First-principles data

Within r2SCAN, Zr2CeLiN4 (space group #63) is found to have a resistivity times mean free path along worst axis of 130 ×10⁻¹⁶ Ω m². Sn2GaPt2RhY3 (space group #38) was studied in r2SCAN, where its absorption of a small sphere in water (400 to 700 nm) equals 11 μm²/μm³ and its absorption of a small sphere in water (700 to 1350 nm) equals 5.9 μm²/μm³. Within r²SCAN+rVV10, C6H16ClN (space group #159) is found to have a mean Bader basin volume (C) of 9.3 Å³, a mean Bader basin volume (H) of 6.1 Å³, a mean Bader basin volume (N) of 8.6 Å³ and a mean Bader basin volume (Cl) of 33.5 Å³. Within r2SCAN, IrCo2 (space group #63) is found to have an elastic constant (C11) of 367 GPa, an elastic constant (C12) of 212 GPa, an elastic constant (C13) of 130 GPa, an elastic constant (C22) of 378 GPa, an elastic constant (C23) of 162 GPa and an elastic constant (C33) of 434 GPa. Within r2SCAN, Cr2VSi (space group #131) is found to have a reflectance (450 nm) of 64 %, a reflectance (550 nm) of 63 %, a reflectance (633 nm) of 64 % and a reflectance (650 nm) of 64 %. Within r2SCAN, the 119Sn Mössbauer spectrum of BaLaSn (space group I4/mmm) is found to have an isomer shift against CaSnO3 or SnO2 (Sn) of 1.90 mm/s, a quadrupole splitting (Sn) of 0.39 mm/s, a field gradient Vzz (Sn) of -4.67 ×10²¹ V/m² and a field gradient's asymmetry (Sn) of 0.00. Within r2SCAN, AuRhNbTa (space group #99) is found to have a mean interband ε2 from 800 to 2500 nm of 36. Within r²SCAN shifted to the HSE06 gap, HgK2F6 (space group #164) is found to have a refractive index at long wavelengths of 1.83, an electronic permittivity of 3.33, a refractive index at 589 nm of 2.02, a birefringence at long wavelengths of 0.212, a birefringence at 589 nm of 0.409 and an onset of direct absorption at 1 per μm of 2.47 eV. VCaTlS4 (space group #11) was studied in r²SCAN+rVV10, where its nearest neighbours (V–S) equals 2.13 Å, its nearest neighbours (Ca–S) equals 2.85 Å and its nearest neighbours (Tl–S) equals 3.19 Å. Tl3Ce2PaS6 (space group C2/m) was studied in HSE06, where its calculated gap of one spin equals 2.85 eV. Within r²SCAN+rVV10, Na2BaVSe4 (space group I-42m) is found to have a volume of 28 Å³ per atom. Rh3SrC (space group #221) was studied in r2SCAN, where its absorption of a small sphere in water (400 to 700 nm) equals 16 μm²/μm³ and its absorption of a small sphere in water (700 to 1350 nm) equals 4.1 μm²/μm³. ZnCs2I2Br2 (space group #40) was studied in r²SCAN+rVV10, where its calculated least direct gap with spin-orbit coupling equals 3.99 eV. PdIr2RuLa6 (space group #146) was studied in r2SCAN, where its colour CIELAB (L*) equals 75, its colour CIELAB (a*) equals 0.00, its colour CIELAB (b*) equals -1 and its colour CIELAB (C*) equals 1. Within r2SCAN, Sn3Pt2RuLa3 (space group #189) is found to have a states at the Fermi level per eV per atom of its element (La 5d) of 0.60, a states at the Fermi level per eV per atom of its element (La 4f) of 0.086, a states at the Fermi level per eV per atom of its element (Ru 4d) of 0.82, a states at the Fermi level per eV per atom of its element (Pt 5d) of 0.16, a states at the Fermi level per eV per atom of its element (Sn 5s) of 0.019 and a states at the Fermi level per eV per atom of its element (Sn 5p) of 0.54. Within r2SCAN, Rh4SiB (space group #15) is found to have a field gradient Vzz (Si) of 0.36 ×10²¹ V/m², a field gradient's asymmetry (Si) of 0.52, a field gradient Vzz (B) of -0.39 ×10²¹ V/m², a field gradient's asymmetry (B) of 0.92, a quadrupole coupling size (B) of 0.383 MHz and a highest NQR line (B) of 0.217 MHz.